a shorted capacitor of polar (Pca21) Hf0.5Zr0.5O2 (001) between CoSi2(110) electrodes (8 cation planes thick, ordered alloy, fluorite-type CoSi2 strained to fit the film, abrupt single-domain model, polarization counted from cubic fluorite) was studied in PBEsol on r²SCAN+rVV10 geometries (remark: the same calculation in HSE06 missed its lab check), where its electron injection barrier at the electrode from which the polarization points away equals 1.39 eV, its φBn at the interface where P points from the film into the electrode equals 1.48 eV, its p-type SBH (polarization away from the interface) equals 2.69 eV and its Schottky barrier for holes ΦBp (P toward the contact) equals 2.60 eV.